Calculated properties

compound & symmetry & case & functional & remark & substitutional energy [eV] \\
\hline
Nb3B2 & P4/mbm, No. 127 & substitutional Cd on the Nb site (Cd_{Nb}) (12-fold site), 1 out of 18 & GGA-PBEsol & - & 1.98 \\
WSe6ICl6 & P-1, No. 2 & substitutional S on the Se site (S_{Se}) (site 3 of 3), 1 out of 12 & SOGGA & doubtful: it includes the strain energy of another functional's geometry & -0.01 \\
SrAl2Te4 & Cccm, No. 66 & substitutional Si on the Al site (Si_{Al}), 1 out of 8 & PET-MAD-S 1.6+D3(BJ) (machine-learned potential) & - & 1.77 \\
Sr2Rh5Ge4 & Fmmm, No. 69 & substitutional Al on the Ge site (Al_{Ge}), 1 out of 12 & HSE & - & -0.35 \\
Mg3IrZn8 & P3m1, No. 156 & substitutional Ag on the Mg site (Ag_{Mg}) (next to 4 Mg and 12 Zn), 1 out of 9 & GGA-PBEsol & - & -0.12 \\
Pd3In7 & Im-3m & Ni substituting for Pd, 1 in 12 & PET-OMat-S (machine-learned potential) & - & 0.80 \\
La2CuAl6Si4 & R-3m, No. 166 & substitutional Sr on the La site (Sr_{La}), 1 out of 8 & GGA-PBEsol & - & 0.64 \\
SrCuCrAs2 & I-4m2, No. 119 & substitutional Ba on the Sr site (Ba_{Sr}), 1 out of 5 & r2SCAN+rVV10 & doubtful: it includes the strain energy of another functional's geometry & -0.18 \\
ZrRuAl & P31m, No. 157 & substitutional Zn on the Al site (Zn_{Al}), 1 out of 9 & GGA-PBEsol & - & 0.76 \\
Rb3FeO3 & C2/m & Mg substituting for Fe, 1 in 6 & r2SCAN+rVV10 & doubtful: it includes the strain energy of another functional's geometry & -0.68 \\
Ga2Se2Te & I41md, No. 109 & substitutional Bi on the Te site (Bi_{Te}), 1 out of 6 & DFT-LDA & doubtful: it includes the strain energy of another functional's geometry & 1.28 \\
FrRbMnF5 & Pmmm, No. 47 & substitutional Fe on the Mn site (Fe_{Mn}), 1 out of 4 & HSE & - & 0.33 \\
Cu2PS4 & I-42m, No. 121 & substitutional Se on the P site (Se_{P}), 1 out of 8 & GGA-PBEsol & - & 2.34 \\
Mg2AgGaTe4 & I-42m, No. 121 & substitutional Sn on the Ga site (Sn_{Ga}), 1 out of 4 & PBEsol+D3(BJ) & doubtful: it includes the strain energy of another functional's geometry & 1.01 \\
pyrite PtN2 & - & substitutional Zr on the Pt site (Zr_{Pt}), 1 out of 8 & HSE & doubtful: it includes the strain energy of another functional's geometry & -2.09 \\
HfW2O8 & P-3m1 & Mo substituting for W, 1 in 6 & r²SCAN & doubtful & 0.68 \\
CrMn2Co & Fm-3m, No. 225 & substitutional Ni on the Co site (Ni_{Co}), 1 out of 8 & GGA-PBEsol & doubtful & 0.22 \\
WAl12 & Im-3, No. 204 & substitutional Ir on the W site (Ir_{W}), 1 out of 4 & r²SCAN & doubtful & -1.86 \\
MgCoGe & P4/nmm, No. 129 & substitutional Ir on the Co site (Ir_{Co}), 1 out of 8 & AM05 & doubtful: it includes the strain energy of another functional's geometry & -0.24 \\
PdAg3 & P63/mmc, No. 194 & substitutional Li on the Ag site (Li_{Ag}), 1 out of 18 & GGA-PBEsol & - & -0.64 \\
Ta5Al3 & Cmmm, No. 65 & substitutional In on the Al site (In_{Al}) (next to 4 Al and 8 Ta), 1 out of 12 & GGA-PBEsol & - & 0.85 \\
SrLaIr & P21/m & Au substituting for Ir, 1 in 8 & r2SCAN+SOC & doubtful: it includes the strain energy of another functional's geometry & -0.59 \\
Li2FeBr4 & Cmmm, No. 65 & substitutional Ga on the Fe site (Ga_{Fe}), 1 out of 4 & GGA-PBEsol & doubtful: two programs disagree under PBEsol & -0.70 \\
TaPt9Ga2 & P4/mmm, No. 123 & substitutional Cd on the Ga site (Cd_{Ga}), 1 out of 8 & SevenNet-l3i5 (machine-learned potential) & - & 0.80 \\
YRu6As4 & P-6m2, No. 187 & substitutional Pb on the As site (Pb_{As}) (9-fold site), 1 out of 12 & GGA-PBEsol & - & 3.51 \\
Hf3ZrTiN5 & R3m & S substituting for N (site 2 of 5), 1 in 20 & r²SCAN & doubtful & 3.07 \\
SrLa2AlO & P2/m & Cl substituting for O, 1 in 6 & optB88-vdW & doubtful: it includes the strain energy of another functional's geometry & 3.89 \\
ordered Ta0.5Nb0.5MoC & P3m1, No. 156 & substitutional Sc on the Ta site (Sc_{Ta}), 1 out of 4 & r2SCAN+D3(BJ) & - & 0.00 \\
Hf3TaAl2C2 & P3m1 & Zr substituting for Hf (site 2 of 3), 1 in 12 & PET-MAD-S 1.6 (machine-learned potential) & - & 0.08 \\
Sc2PdZn5 & P21/m, No. 11 & substitutional Zr on the Sc site (Zr_{Sc}) (10-fold site), 1 out of 8 & HSE & doubtful: it includes the strain energy of another functional's geometry & 0.35 \\
ZrB2 & P-3m1, No. 164 & substitutional Sc on the Zr site (Sc_{Zr}), 1 out of 18 & r2SCAN+D3(BJ)-ATM & - & 0.10 \\
tetragonal BaO2 & I4/mmm, No. 139 & substitutional Si on the O site (Si_{O}), 1 out of 16 & TM & doubtful: it includes the strain energy of another functional's geometry & 4.28 \\